{"formula": "Ba4Sr2N3H3", "sg": "C2/m", "xc": "LDA (VWN)", "remark": "doubtful: it includes the strain energy of another functional's geometry", "E_mix (ref. Ba2NH and Sr2NH, both P-3m1) [meV atom⁻¹]": 3.505}
{"formula": "BaSr5N3H3", "sg": "P31m", "xc": "HSE", "remark": "doubtful: it includes the strain energy of another functional's geometry", "E_mix (ref. Ba2NH and Sr2NH, both P-3m1) [meV atom⁻¹]": 2.776}